Nb5Ge3(110) on a BaTiF6(01-12) substrate
functional: r2SCAN+rVV10
shortest nearest-neighbor distance across the interface: 2.08 angstrom
interface dipole barrier: -0.11 eV

CoSi2(110) on a Sr2Si(100) substrate
functional: r2SCAN+rVV10
shortest nearest-neighbor distance across the interface: 3.14 angstrom
interface dipole barrier: 2.83 eV

MgAu(110) on a Cu2GeS3(010) substrate
functional: r2SCAN+rVV10
shortest nearest-neighbor distance across the interface: 2.44 angstrom
interface dipole barrier: -0.90 eV

IrSi(101) on a PbS(100) substrate
functional: r2SCAN+rVV10
shortest nearest-neighbor distance across the interface: 2.19 angstrom
interface dipole barrier: 1.04 eV